r2SCAN on HSE06 geometries predicts that a Cd(Ga)-Cd(Ga) pair in gallium nitride (charge -1, spin 1/2, about Cs symmetry, nucleus: Ga with 4 N at 1.89 to 1.95 Å, 1.89 Å from the atom with the most spin, mean of 2 alike) (remark: the isotropic part lacks core polarization; in a test radical the isotropic part was over 25% off the all-electron value) has an isotropic ⁶⁹Ga hyperfine coupling a of -75.3 MHz and an axial ⁶⁹Ga hyperfine coupling b (A∥ = a + 2b) of -1.70 MHz.
DD-PBE0 on HSE06 geometries predicts that a Hᵢ-V(P) pair in gallium phosphide (charge -1, spin 1/2, about Cs symmetry, nucleus: Ga with 1 H at 1.59 Å and 3 P at 2.35 to 2.38 Å, 3.75 Å from the atom with the most spin) (remark: the isotropic part lacks core polarization) has an isotropic ⁶⁹Ga hyperfine coupling a of 286 MHz and an axial ⁶⁹Ga hyperfine coupling b (A∥ = a + 2b) of 13.0 MHz.
HSE06 gives a S(O)-N(O) pair in beta-gallium oxide (C2/m) (charge 0, spin 1/2, on the O site with 3 Ga at a mean 1.91 Å and the O site with 3 Ga at a mean 1.87 Å, about C1 symmetry, nucleus: Ga with 3 O at 1.84 to 1.87 Å and 1 N at 1.89 Å, 1.89 Å from the atom with the most spin) (remark: this charge is never the stable one; the isotropic part lacks core polarization) an isotropic ⁶⁹Ga hyperfine coupling a of -119 MHz and an axial ⁶⁹Ga hyperfine coupling b (A∥ = a + 2b) of 2.93 MHz.
PBEsol on HSE06 geometries gives a Te(As)-O(As) pair in gallium arsenide (charge +1, spin 1/2, about C1 symmetry, nucleus: Ga with 4 As at 2.45 Å, 4.05 Å from the atom with the most spin, the higher in isotropic coupling's size of 2 such) (remark: this charge is never the stable one; the isotropic part lacks core polarization) an isotropic ⁶⁹Ga hyperfine coupling a of 113 MHz and an axial ⁶⁹Ga hyperfine coupling b (A∥ = a + 2b) of 4.49 MHz.